Computed values

When Sn(OMe)4 adsorbed on α-cristobalite SiO2(101) with 4.9 single silanols per nm² (adsorbed without dissociation, 0.61/nm²) is calculated with HSE06-D3//r2SCAN+rVV10 (remark: the same calculation in r2SCAN+rVV10 missed its lab check), the adsorbate binding energy E$_b$ (more negative = stronger binding) is -1.60 eV.

When the reaction C5H14NSi* + H2 → SiMe3(NMe2) + H* at a full inhibitor layer of (dimethylamino)trimethylsilane (bound by SiMe3(NMe2) → SiC5H14N* + ½ H2; 2.0 per nm²) on bare Mo(110) (1.54 nm² cell, gas at 10 Pa) is calculated with transition-state theory on rev-vdW-DF2//r2SCAN+rVV10 (remark: r2SCAN+rVV10 missed its lab check on layers' densities and losses; the loss may only thin the layer), the base-10 logarithm of the per-site net rate in s⁻¹ at 150 °C, assuming no competing reactions is -1.1, the base-10 logarithm of the per-site net rate in s⁻¹ at 250 °C, assuming no competing reactions is 1.3, the base-10 logarithm of the per-site net rate in s⁻¹ at 350 °C, assuming no competing reactions is 1.7 and the base-10 logarithm of the per-site net rate in s⁻¹ at 450 °C, assuming no competing reactions is 1.9.

When randomly placed Al atoms on Mo sites in Mo3Al in Pm-3n (3.1 per 100 lattice sites, or 4% of the Mo sites) is calculated with r2SCAN on PBEsol geometries, the N(E$_F$) is 0.42 states/(eV atom).

When an O atom (bonded to 2 In, 1 Ga and 1 Zn; 3.93 Å from the defect) at interstitial H (charge -1; as H on metal; nearest metals Zn at 1.6 Å, In at 1.8 Å, Zn at 3.0 Å, Ga at 3.2 Å and In at 3.3 Å) in amorphous InGaZnO4 (cooled at 270 K/ps) is calculated with r²SCAN (remark: such values missed their lab check; a learned potential made the glass; usually not the lowest form at this charge; includes a lasting rearrangement of the glass; the sign means little, as η is near 1), the ¹⁷O quadrupolar coupling constant C_Q is 2.96 MHz and the η$_Q$ is 0.90.

When a Cl atom (in Cl3Hf; bonded to Hf; one of 3 alike) of the adsorbed product of the step O-H* + HfCl4 → O-HfCl3* + HCl on surface-hydroxylated bixbyite-structured In$_2$O$_3$(111) bearing 3.4 bridge-bonded OH per nm² (surface coverage 0.56 nm⁻²) is calculated with r2SCAN+rVV10 (remark: the product may have lower forms), the Cl-Hf bond distance is 2.35 Å and the vertical distance above the highest heavy atom of the adsorbate-free surface is 2.5 Å.

We ran rev-vdW-DF2 on r2SCAN+rVV10 geometries on the reaction Hf-O + HF → Hf-F + H-O of one molecule with one Hf-O bond in amorphous Hf2Si2O5N2 (at the bond with the lowest transition state found) (remark: barely checked against measurements; a learned potential made the glass; probably about 0.2 eV too low, to judge by coupled cluster on molecules; the search is unsure in glasses with a metal; the molecule may have easier ways to react; the attacked bond doesn't fully break) and found that its transition-state energy above the molecule's lowest state beside the bond is 0.15 eV.

When the reaction Hf(NMe2)4 → C8H23HfN4* + H* (by C-H scission; Hf(NMe2)4 = tetrakis(dimethylamido)hafnium) at a full inhibitor layer of (dimethylamino)trimethylsilane (bound by SiMe3(NMe2) → SiC5H14N* + ½ H2; 1.9 per nm²) on bare Ru(0001) (1.57 nm² cell, gas at 10 Pa) is calculated with transition-state theory on rev-vdW-DF2//r2SCAN+rVV10 (remark: not checked against measurements; assumes that the H is carried off; the inhibitors move aside, over an unknown barrier; with estimated vibrations), the base-10 logarithm of the per-site net rate in s⁻¹ at 150 °C, assuming no competing reactions is -11.6, the base-10 logarithm of the per-site net rate in s⁻¹ at 250 °C, assuming no competing reactions is -10.7 and the base-10 logarithm of the per-site net rate in s⁻¹ at 350 °C, assuming no competing reactions is -10.0.

We ran GGA-PBEsol on the band of the bend of NH bonded to two Si (3 modes per cell) at the reacting site before the step N-H* + Hf(OMe)4 → N-Hf(OMe)3* + MeOH on β-Si$_3$N$_4$(0001) with 6.0 NH$_2$/nm² and 6.0 NH/nm² (1.5 nm² supercell) (remark: such values missed their lab check in r2SCAN+rVV10) and found that its ω$_{harm}$ (intensity-weighted mean) is 1188 cm-1.

We ran DD-RSH-CAM on a Cl$_\text{i}$ center in c-boron nitride (remark: a lower state may be missing; not converged with the cell's size; this method missed its lab check) and found that its (0/−) CTL above the VBM is 4.89 eV and its (0/−) CTL below the CBM is 1.65 eV.

We ran HSE06 on a Tc$_\text{i}$ center in c-elemental silicon (charge -1, spin 1, about Td symmetry, nucleus: Si with 4 Si at 2.31 to 2.38 Å and 1 Tc at 2.46 Å, 2.46 Å from the atom with the most spin, mean of 4 alike) (remark: sensitive to the k-mesh) and found that its Voronoi spin population of the atom is 0.142 electrons, its s-orbital spin population in the atom's PAW sphere is 0.002 electrons and its atomic p spin population ρ$_p$ (PAW sphere) is 0.051 electrons.

We ran PBEsol at r2SCAN's lattice on a F$_\text{i}$ center in monoclinic hafnium dioxide in P2$_1$/c (charge -1, C1 symmetry, atom: the defect's F, with 3 Hf and 6 O as neighbours) and found that its ω$_E$ (stiffest axis, all other atoms clamped) is 467 cm-1.

We ran r2SCAN+rVV10//rev-vdW-DF2 on the reaction iPr-amd* → CH3CH(CH3)NC(CH3)NC(CH3)CH3* + H* on Cu(111) (iPr-amd: N,N'-diisopropylacetamidinate) (remark: not checked against measurements) and found that its reaction energy for separately adsorbed reactants and products is 0.49 eV.

We ran RPBE ΔSCF on r2SCAN+rVV10 geometries on a surface W atom (bonded to H and 10 W, and to C of the adsorbate; level with the adsorbate-free surface's top heavy atom) beside reacted Ta(NMe2)5 (split into C8H24N4Ta (on W) and C2H6N (on W)) on adsorbate-free W(110) (surface coverage 0.88 nm⁻²) (remark: its lab check passed, but had no case like this; other products may be lower) and found that its binding energy of the W 4f7/2 photoemission line (zero at the Fermi level, calibrated using one measured line) is 31.19 eV and its tungsten 4f7/2 core-electron binding energy shift (ΔCEBE) from the same level in the substrate is -0.21 eV.

When the reaction GaCH3(g) + H* → GaH(CH3)* (insertion in a surface bond) at a surface Ga atom on hydrogen-terminated GaN(0001) surface (fractional H surface coverage 0.75, slab supercell with 1.05 nm² surface area per side) is calculated with r2SCAN+rVV10 (remark: not checked against measurements), the forward reaction barrier from the adsorbed state is 1.51 eV and the TS energy vs. separated reactants is -0.99 eV.

We ran rev-vdW-DF2 on the Al–Cl bond-breaking step Al[MeC(NMe)2]Cl$_2$* → Al[MeC(NMe)2]Cl* + Cl* on Al$_3$Sc(111) (mixed Al/Sc termination) (Me-amd: N,N'-dimethylacetamidinate) (remark: this method missed its lab check; an earlier saddle may be higher; the top lies below the separated reactants or products) and found that its apparent activation barrier, referenced to the gas-phase reactant is -1.54 eV.

We ran PBE0-D3(BJ) on the gas-phase reaction Sc(SMe)3 → Sc(SMe)2 + SMe and found that its Sc-S bond distance to the departing ligand in the reactant complex is 2.393 Å, its total Mayer-Wiberg bond order to the leaving ligand is 0.93, its relaxed stretching force constant of the bond being broken is 162 N/m, its Bader charge of the leaving ligand in the reactant is -0.63 e and its ΔE$_{elec}$ for dissociation into unrelaxed fragments is 384 kJ mol⁻¹.

We ran r2SCAN+rVV10//rev-vdW-DF2 on the Ti(CH$_3$)* + H* → Ti* + CH$_4$* step on the Al-terminated (110) facet of Al$_3$Ti (remark: the same calculation in rev-vdW-DF2 missed its lab check; the saddle is only one stage's, and another may be higher; DFT didn't follow the whole path) and found that its activation energy relative to the separately adsorbed reactants is 0.60 eV.

We ran scalar-relativistic ωB97M-V on the titanium–gold neutral-atom pair in isolation (most stable electronic state found, E = 0 for the dissociated atoms) (remark: not checked against measurements) and found that its pair interaction energy at an interatomic distance of 2.2 Å is -1.490 eV.

We ran r2SCAN on HSE06 geometries on a N$_\text{O}$ center in zircon-type hafnium orthosilicate (charge +3, spin 1, about C1 symmetry, nucleus: O with 1 Si at 1.63 Å and 2 Hf at 2.14 to 2.26 Å, 2.5 Å from the atom with the most spin) (remark: this charge is never the stable one; a lower, rearranged state exists) and found that its C$_Q$(¹⁷O) is -2.46 MHz and its Voronoi spin population of the atom is 0.060 electrons.

We ran r2SCAN on a learned potential's geometries on one additional N atom incorporated in an amorphous Ta$_{36}$Si$_{14}$N$_{50}$ matrix (averaged over the simulated samples) (remark: a learned potential made the glass; too high, as those sites weren't relaxed in DFT) and found that its median energy of its other sites above the most stable is 3.56 eV.

We ran PBEsol + Boltzmann transport on D022 Al3V(112) with a flat, clean surface (primitive surface mesh) (remark: the same calculation in r2SCAN missed its lab check on pure metals) and found that its degree of diffuse electron scattering, 1 - p (0 when purely specular) is 0.670, its (ρ$_{film}$ − ρ$_0$)·t/2 for a thick film with two identical surfaces, averaged over current directions is 93.84 μΩ cm nm, its thickness-normalised excess resistivity Δρ·d for one surface of a thick film, current in the [11$\bar{1}$] direction is 120.49 μΩ cm nm, its thickness-normalised excess resistivity Δρ·d for one surface of a thick film, current in the [1$\bar{1}$0] direction is 67.52 μΩ cm nm, its surface diffuseness 1 − p of the unrelaxed structure (0 = fully specular) is 0.646 and its excess resistivity × film thickness per surface, thick-film limit, assuming completely diffuse surface scattering is 140.10 μΩ cm nm.

We ran ωB97M-V//ωB97X-D3(BJ) on the gas-phase dissociation SnFI2⁻ → SnFI + I⁻ (remark: not checked against measurements) and found that its ΔE of dissociation at 0 K is 1.79 eV.

We ran scalar-relativistic CCSD(T) on an isolated pair of neutral Ar and Cd atoms (lowest electronic state found, relative to the separate atoms) (remark: not checked against measurements; the basis may hold a barely bound electron too tightly) and found that its pair interaction energy at an interatomic distance of 0.45 Å is 2100.1 eV.

When substitutional F on the Si site at a stacking fault on the (110) plane in WSi$_2$ (tungsten silicide) in I4/mmm (R = 1/4[1$\bar{1}$1]) is calculated with r²SCAN, the Bader charge of F at the site nearest the fault plane is -0.89 e, the distance between fluorine and its closest atom, for F on the site nearest the fault plane is 1.879 Å, the Bader charge of F far from the fault is -0.79 e, the nearest-neighbor distance of F far from the fault is 2.128 Å and the V$_{rel}$ (far from the fault) is 1.7 Å³.